Simulation summary

compound  case  theory  remark  solute binding energy relative to a substitutional site in bulk Al, negative if bound [eV]
Ga solute atom at the [001] symmetric tilt Σ5 (210) grain boundary in face-centred cubic Al  Al substitutional site, 2.9 Å off the boundary plane, 1 solute/0.89 nm²  DFT (r2SCAN)  this method missed its lab check  -0.02